DFT results

HSE12s run on Hf2MnAu [P4/mmm, no. 123] finished: lowest optical phonon at the zone centre (negative if imaginary) = 99.73 cm⁻¹
PBEsol run on Ge4STe3 [C2/m] finished: lowest optical phonon at the zone centre (negative if imaginary) = -102.8 cm⁻¹